1. MnCoTe2 (P-3m1): RPBE average volume per atom 22.2 A^3/atom
2. ClMg2MoN2 (P-6m2, No. 187): PET-MAD-S 1.6 (machine-learned potential) average volume per atom 12.9 A^3/atom
3. RuNbO4 (Cmmm), +0.8% biaxial strain in the (100) plane: PET-OMat-S (machine-learned potential) average volume per atom 11.7 A^3/atom
4. CSn7 (Cm, No. 8): r2SCAN average volume per atom 29.7 A^3/atom